Rb2MnU2S6 (C2/m) by HSE06 → calculated band gap E_g 2.07 eV
Rb2 Sb2 Ti1 (Ibam) by r2SCAN+rVV10 → calculated band gap E_g 0.36 eV